Compound & Space group & Method & Crystal density [g cm⁻³] & Decomposition energy ΔE$_{d}$ (compound minus competing phases) [meV per atom] & Cohesive energy [eV/atom] & Fermi-level density of states [per eV per atom] \\
\hline
Ti2ReAl3 & P63/mmc & DFT (r2SCAN) & 6.38 & 72 & 5.03 & 0.54 \\